DFT results

Calculations on a wurtzite CuCl(11-20) slab (3.8-Å-thick slab) with DFT-LDA (remark: doubtful: it includes the strain energy of another functional's geometry) yield a surface formation energy of 0.21 J m-2.
With Tersoff (force field), we obtain for a trigonal Si<sub>3</sub>C(11-20) slab in P3m1 (8.4-Å-thick slab) a surface formation energy of 0.83 J m-2.
With PET-OMat-S+D3(BJ) (machine-learned potential), we obtain for a tetragonal TiBrCl(100) slab in P4/nmm (11.5-Å-thick slab) a surface formation energy of 0.34 J m-2.
With DFT (PBEsol), we obtain for the (100) surface of Hf5TiC6 in C2/m (9.7 Å film) a surface formation energy of 3.83 J m-2.
With DFT (r2SCAN), we obtain for a cubic Ta<sub>3</sub>Cu(111) slab in Pm-3m (7.0-Å-thick slab) (remark: doubtful: it includes the strain energy of another functional's geometry) a surface formation energy of 2.45 J m-2.
Calculations on a tetragonal ordered Hf<sub>0.5</sub>Ti<sub>0.5</sub>N(110) slab in P4/mmm (6.5-Å-thick slab) with DFT-LDA yield a surface formation energy of 1.76 J m-2.
With PET-MAD-S 1.6 (machine-learned potential), we obtain for the (100) surface of Al2Cu in C2/m (15.9 Å film) a surface formation energy of 1.29 J m-2.
Calculations on an α-WSi<sub>2</sub>(001) slab (15.7-Å-thick slab) with DFT (PBEsol) (remark: doubtful: it includes the strain energy of another functional's geometry) yield a surface formation energy of 2.80 J m-2.
Calculations on a half-Heusler HfNiSi(110) slab (10.1-Å-thick slab) with DFT (PBE) (remark: doubtful: it includes the strain energy of another functional's geometry) yield a surface formation energy of 2.35 J m-2.
With DFT (PBEsol), we obtain for the (001) surface of rutile GeO2 in P42/mnm (8.7 Å film) a surface formation energy of 2.13 J m-2.
Experiment gives K (bcc, Im-3m) a mean surface energy of 0.149 J/m². With DFT-LDA, we obtain for a bcc K(110) slab (14.8-Å-thick slab) (remark: doubtful: it includes the strain energy of another functional's geometry) a surface formation energy of 0.13 J m-2.
With DFT-LDA, we obtain for the (10-10) surface of Zr3CN2 in P-3m1 (8.5 Å film) (remark: doubtful: it includes the strain energy of another functional's geometry) a surface formation energy of 3.15 J m-2.
With PET-MAD-S 1.6 (machine-learned potential), we obtain for a rhombohedral ordered W<sub>0.5</sub>Mo<sub>0.5</sub>B<sub>2</sub>(11-20) slab in R3m (7.5-Å-thick slab) a surface formation energy of 3.00 J m-2.
Calculations on a trigonal Co<sub>2</sub>NiSi<sub>6</sub>(10-10) slab in P-3m1 (13.0-Å-thick slab) with DFT-LDA yield a surface formation energy of 2.25 J m-2.
With DFT (r2SCAN), we obtain for an orthorhombic ordered W<sub>0.75</sub>Mo<sub>0.25</sub>Si<sub>2</sub>(010) slab in Immm (11.8-Å-thick slab) (remark: doubtful: it includes the strain energy of another functional's geometry) a surface formation energy of 2.61 J m-2.
Experimentally, In (I4/mmm) has a mean surface energy of 0.63 J/m² (generally measured just below melting point). Calculations on an orthorhombic In(001) slab in Cmce (7.6-Å-thick slab) with MACE-MPA-0 (machine-learned potential) yield a surface formation energy of 0.22 J m-2.